Calculated properties

Ti2CoB2 in Cmmm was studied in r2SCAN meta-GGA, where its net magnetic moment μ equals 0.22 Bohr magnetons per atom.